Calculated properties

compound  symmetry  system  theory  result
MgRuO4  I41/amd  -  DFT-HSE06  magnetic moment 0.00 μB/atom
LiSc2OsO6  P21/c  -  evGW0@r2SCAN  theoretical band gap 2.19 eV
tetragonal Al₅NbPtRu₅  I-4m2  -  optB86b-vdW  formation energy -0.73 eV/atom
Li4UO5  I4/m  +1.5% biaxial strain in the (001) plane  r2SCAN+rVV10+SOC  theoretical band gap 1.94 eV
orthorhombic Ag₃Ba₂Sn₃SrY₃  Imm2  (100) biaxial strain, ε_∥ = +2%, ε_⊥ = 0  DFT-PBEsol  density of states within about 0.4 eV of the Fermi level 0.594 states/eV per atom; energy relative to the unstrained cell 6.856 meV/atom; mean in-plane stress, positive in tension 1.896 GPa
tetragonal Ca₃GeO₅  I4/mcm  -  DFT-r2SCAN  formation energy -2.81 eV/atom
orthorhombic Cd₄MgTe₇Zn₂  Imm2  uniaxial strain ∥ [100]: -2%  DFT-PBEsol  hole mass (harmonic mean over directions) 0.192 m_e; energy relative to the unstrained cell 1.956 meV/atom; uniaxial stress, positive in tension -0.918 GPa
Sc5HfAu4  P4/mmm  -  DFT-PBEsol  elastic constant C33 135.5 GPa; elastic constant C44 57.02 GPa; Poisson's ratio (Hill average) 0.320; longitudinal speed of sound in a polycrystal 4.004 km/s; transverse speed of sound in a polycrystal 2.059 km/s; elastic Debye temperature 254.8 K